Computed values

| Crystal | System | Theory | Remark | Formation energy starting from the H-saturated site, charge state q = +1 [eV] | Formation energy starting from the H-saturated site, charge state q = 0 [eV] | Formation energy starting from the H-saturated site, charge state q = -1 [eV] |
|---|---|---|---|---|---|---|
| SiO$_2$ on (001) silicon (model 2) | Si dangling bond (backed by three Si, a model of the Pb1 centre) near the interface, 1.1 Å into the Si from interface 2, Fermi level at the VBM of Si, against H2 molecules | r2SCAN meta-GGA | one site in one model; not checked against measurements | 1.16 | 0.99 | 1.85 |